Calculated properties

[r²SCAN] rhombohedral GePb₄Te₅ [R3̄m], (112̄0) face, film 8.9 angstroms in thickness: surface energy σ = 0.23 J/m²
[PET-OMat-S (machine-learned potential)] Hf2VZn [P4/mmm], (110) surface, 20.8 Å film: surface energy σ = 1.69 J/m²
[BLYP] Fr4OCl2 [I4/mmm], (100) surface, 14.5 Å film (remark: doubtful: it includes the strain energy of another functional's geometry): surface energy σ = 0.04 J/m²
[SevenNet-l3i5 (machine-learned potential)] tetragonal As₅HfLa₄ [I4], (100) face, film 18.8 angstroms in thickness: surface energy σ = 0.78 J/m²
[LDA] tetragonal Ga₂Mo₂Ti [P4/mbm], (100) face, film 6.7 angstroms in thickness (remark: doubtful: it includes the strain energy of another functional's geometry): surface energy σ = 2.96 J/m²
[MACE-MPA-0 (machine-learned potential)] cubic Br₆Cs₂Mn [Fm3̄m], (111) face, film 12.2 angstroms in thickness: surface energy σ = 0.07 J/m²
[SevenNet-l3i5 (machine-learned potential)] orthorhombic Ag₃W₅ [Immm], (100) face, film 5.0 angstroms in thickness (remark: doubtful: the cell's symmetry or starting geometry may have kept it from a lower structure): surface energy σ = 3.52 J/m²
[r2SCAN+D3(BJ)] trigonal BaCaGa₂Pt₂ [P3̄m1], (112̄0) face, film 8.8 angstroms in thickness: surface energy σ = 1.01 J/m²
[GGA-PBEsol] tetragonal Hf₂RuSi₂ [P4/mbm], (100) face, film 18.8 angstroms in thickness: surface energy σ = 2.52 J/m²
[HSE12s] cubic AlRhRuSi [F4̄3m], (110) face, film 6.2 angstroms in thickness (remark: doubtful: it includes the strain energy of another functional's geometry): surface energy σ = 1.96 J/m²
[LDA] orthorhombic Ge₂Ru₂Sr [Fddd], (001) face, film 9.7 angstroms in thickness: surface energy σ = 2.45 J/m²
[HSE06] tetragonal Ba₂BiCu₃O₆ [P4/mmm], (101) face, film 7.3 angstroms in thickness (remark: doubtful: it includes the strain energy of another functional's geometry): surface energy σ = 0.64 J/m²
[LDA] tetragonal PuRu₂Si₂ [I4/mmm], (100) face, film 4.1 angstroms in thickness (remark: doubtful: it includes the strain energy of another functional's geometry): surface energy σ = 2.38 J/m²
[GGA-PBEsol] rhombohedral MgO₃Pt [R3c], (112̄0) face, film 10.3 angstroms in thickness: surface energy σ = 1.97 J/m²
[vdW-DF] hexagonal LaNi₄Sn₂Y [P6̄m2], (112̄0) face, film 6.5 angstroms in thickness (remark: doubtful: it includes the strain energy of another functional's geometry): surface energy σ = 1.30 J/m²
[optB88-vdW] hexagonal BCNa [P6₃/mmc], (112̄0) face, film 7.0 angstroms in thickness (remark: doubtful: it includes the strain energy of another functional's geometry): surface energy σ = 1.73 J/m²
[r²SCAN] trigonal Co₂Ni₇ [P3̄1m], (112̄0) face, film 4.2 angstroms in thickness: surface energy σ = 2.51 J/m²
[HSE06] tetragonal Ag₄SbSn [P4/mmm], (101) face, film 13.6 angstroms in thickness (remark: doubtful: it includes the strain energy of another functional's geometry): surface energy σ = 0.58 J/m²
[HSE06] orthorhombic Al₅Cu₂Ir₂Ni [Amm2], (010) face, film 4.2 angstroms in thickness (remark: doubtful: it includes the strain energy of another functional's geometry): surface energy σ = 1.63 J/m²
[GGA-PBEsol] triclinic NaPSe₃ [P1̄], (100) face, film 5.9 angstroms in thickness: surface energy σ = 0.14 J/m²
[BEEF-vdW] tetragonal B₂NP [P4̄m2], (100) face, film 10.1 angstroms in thickness: surface energy σ = 1.21 J/m²
[HSEsol] tetragonal NbSnTa [I4mm], (110) face, film 12.4 angstroms in thickness (remark: doubtful: it includes the strain energy of another functional's geometry): surface energy σ = 1.97 J/m²
[GGA-PBEsol] tetragonal Ag₂ScY₃ [P4/mmm], (110) face, film 7.5 angstroms in thickness: surface energy σ = 1.10 J/m²
[r2SCAN+D3(BJ)-ATM] monoclinic OSrY [C2/m], (110) face, film 7.8 angstroms in thickness (remark: doubtful: the cells may differ in a second way, such as a distortion that only some of them made, so their differences needn't come from the stated change): surface energy σ = 0.71 J/m²
[HSE06] RhPt3In [Cmcm], (001) surface, 3.9 Å film (remark: doubtful: it includes the strain energy of another functional's geometry): surface energy σ = 1.87 J/m²
[GGA-PBEsol] Sr2CuWO6 [I4/m], (100) surface, 8.0 Å film: surface energy σ = 0.96 J/m²
[r²SCAN] orthorhombic Al₂As₂GaP [Immm], (100) face, film 7.2 angstroms in thickness: surface energy σ = 0.58 J/m²
[LDA] hexagonal IrLaZn [P6̄m2], (112̄0) face, film 8.6 angstroms in thickness (remark: doubtful: it includes the strain energy of another functional's geometry): surface energy σ = 1.20 J/m²
[HSE12s] orthorhombic CdPb₄S₅ [Immm], (001) face, film 10.3 angstroms in thickness (remark: doubtful: it includes the strain energy of another functional's geometry): surface energy σ = 0.64 J/m²
[HSE06] Mg3TaPd4 [P4/mmm], (110) surface, 6.2 Å film (remark: doubtful: it includes the strain energy of another functional's geometry): surface energy σ = 1.40 J/m²
[SCAN] trigonal NbTa₂ [P3̄m1], (101̄0) face, film 12.0 angstroms in thickness: surface energy σ = 2.83 J/m²
[r²SCAN] monoclinic Mo₈Ta₂W [C2/m], (100) face, film 15.5 angstroms in thickness: surface energy σ = 3.44 J/m²